First-principles data

formula; system; functional; remark; result
aqueous HF2⁻ cleavage of the Si-As bond of the SiF3-AsH2 cluster, a model of arsenic-doped silicon; microsolvated by 3 extra waters, 1 mol/L etchant, associative route; ωB97M-V/SMD//B3LYP-D4; "this method missed its lab check; the change with temperature is unreliable; rough, as its top isn't a saddle"; "activation free energy at 80 °C (largest rise from the reactants or any earlier minimum) 41.4 kJ/mol; log₁₀(k_TST/s⁻¹) per bond (80 °C, [etchant] = 1 M) 6.7"
HF/H3PO4 attack on the Si–N bond of Si(OSiH3)2(NH2)–NHSiH3 (SiON cluster model) in water; extra explicit H2O: 3, etchant: 1 mol/L, preassociated, mechanism: associative; ωB97M-V/SMD//B3LYP-D4; "this method missed its lab check; the change with temperature is unreliable; probably overstates the barrier, as another protonated group would leave first; ωB97M-V's Si-N barriers are far below those from measured etch rates"; "activation free energy at 80 °C (largest rise from the reactants or any earlier minimum) 70.3 kJ/mol; log10 of the reaction rate per bond in 1/s from the Eyring equation at 80 °C with the preassociated etchant complex at 1 M 2.5; activation free energy at 160 °C (largest rise from the reactants or any earlier minimum) 69.2 kJ/mol; log10 of the reaction rate per bond in 1/s from the Eyring equation at 160 °C with the preassociated etchant complex at 1 M 4.6"